Computed values

Task: estimate the r²SCAN result for ordered CaSn0.5Ge0.5 [P2_1/m, monoclinic].
Answer: states at Fermi level with spin-orbit coupling 0.38 per eV per atom

Task: estimate the r²SCAN result for the Hf-Ti-Ir-In compound HfTi2Ir2In3 [Amm2, orthorhombic].
Answer: states at Fermi level with spin-orbit coupling 0.23 per eV per atom

Q: What does r2SCAN+rVV10 give for CuHTe [P-1]?
A: The states at Fermi level with spin-orbit coupling is 0.22 per eV per atom.

Task: estimate the r2SCAN+rVV10 result for CuGa2Te4 (copper gallium telluride) [P-42m, tetragonal].
Answer: states at Fermi level with spin-orbit coupling 0.46 per eV per atom

Task: estimate the r²SCAN result for La4RuSb (lanthanum ruthenium antimonide) [P2_1/m, monoclinic].
Answer: states at Fermi level with spin-orbit coupling 0.79 per eV per atom

Q: What does r²SCAN give for the Sr-Pt compound Sr3Pt [P6_322, hexagonal]?
A: The states at Fermi level with spin-orbit coupling is 0.39 per eV per atom.

Q: What does r2SCAN+U+rVV10 give for CoVI6 (cobalt vanadium iodide) [C2/m, monoclinic]?
A: The states at Fermi level with spin-orbit coupling is 0.69 per eV per atom.

Task: estimate the r²SCAN result for the Ni-Ir compound Ni3Ir7 [C2/m, monoclinic].
Answer: states at Fermi level with spin-orbit coupling 0.99 per eV per atom and cohesive energy with spin-orbit coupling 5.80 eV/atom

Task: estimate the r²SCAN result for the Ti-Ir-In compound Ti2Ir3In2 [R-3m, rhombohedral].
Answer: states at Fermi level with spin-orbit coupling 0.38 per eV per atom

Task: estimate the r²SCAN result for the Mg-Pt-Zn compound Mg4Pt2Zn [R-3m, rhombohedral].
Answer: states at Fermi level with spin-orbit coupling 0.34 per eV per atom and cohesive energy with spin-orbit coupling 3.27 eV/atom

Q: What does r²SCAN give for YAu3Zn9 [C2/m]?
A: The states at Fermi level with spin-orbit coupling is 0.35 per eV per atom.

Task: estimate the r²SCAN result for CeYPt2 [Amm2].
Answer: states at Fermi level with spin-orbit coupling 1.03 per eV per atom